crystal  symmetry  theory  volume [Å^3/atom]
LuGa2  Imma  r2SCAN meta-GGA  19
La11AgAl6B60  Pmm2  r2SCAN meta-GGA  11
B3PS3  C2221  r2SCAN meta-GGA  13
Cr2B9P13  Amm2  r2SCAN meta-GGA  12
Zn4WN4Te  I-4  r2SCAN meta-GGA  14
Sr2Si3O8  P21  r2SCAN meta-GGA  14
Cu2Ti8O17  P-1  r2SCAN+U  13
ReRuAlSi2  Cmcm  r2SCAN meta-GGA  13
Sr24YSi7O8  Pm  r2SCAN+rVV10  26
Ti3O4  Cmmm  r2SCAN meta-GGA  10
Cs3Ga2BTe2S4  C2/c  r2SCAN+rVV10  33
Ta2SiB3  Cmcm  r2SCAN meta-GGA  10
Ni2Pt3  P4/m  r2SCAN meta-GGA  14
Li2CuAs  F-43m  r2SCAN+rVV10  13
Y4NiS3  P2/c  r2SCAN meta-GGA  22
Na2InTi(PO4)3  Cc  r2SCAN+rVV10  13